DFT results

Q: What does HSE06 give for a K dopant on a Ga site in wurtzite gallium mononitride in P6₃mc (charge state -1, total spin 1/2, point group approx. Cs)?
A: The total net spin on gallium atoms is -0.02 electrons, the total net spin on potassium atoms is 0.04 electrons and the total net spin on nitrogen atoms is 0.98 electrons.

Task: estimate the DD-PBE0 on HSE06 geometries result for the O-Te pair (O_P–Te_P) in 3C-gallium monophosphide (spin-1/2 center with charge +1 and roughly C1 symmetry) (remark: this charge is never the stable one).
Answer: total net spin on gallium atoms 0.59 electrons, total net spin on oxygen atoms 0.10 electrons, total net spin on phosphorus atoms 0.31 electrons and total net spin on tellurium atoms 0.01 electrons